DFT results

InGaZnO$_4$ (amorphous, low density, 4.75 g/cm³), In atom (with a share of the trapped electrons; neighbours O at 2.13 and 2.42 Å; nearest metal Zn at 3.34 Å; 2.55 Å from the defect) at interstitial H (charge -1; as a hydroxyl; nearest metals Zn at 2.4 Å, In at 2.6 Å, In at 2.6 Å, In at 2.9 Å and Zn at 3.2 Å)
functional: LAK ΔSCF on r2SCAN geometries
remark: not checked against measurements; a learned potential made the glass; it may ionize in a larger cell; metals trap two of the electrons, and in HSE06 such forms are almost never as stable as charge +1; without the cell's charged background, about 0.2 eV higher per unit of positive charge
core-level In 3d binding-energy shift (relative to its element's mean in the defect-free film): -0.48 eV

amorphous In2O3, In atom (neighbours O at 2.07, 2.19, 2.25, 2.26 and 2.59 Å; H at 1.84 Å; nearest metal In at 3.23 Å; 1.84 Å from the defect) at an O vacancy holding two H (charge 0; as two H on metals; the missing O was bonded to 4 In; nearest metals In at 2.0 Å, In at 2.1 Å, In at 2.9 Å, In at 3.2 Å and In at 3.6 Å)
functional: r2SCAN ΔSCF
remark: not checked against measurements; a learned potential made the glass; the structure isn't a minimum in HSE06
core-level In 3d binding-energy shift (relative to its element's mean in the defect-free film): 0.34 eV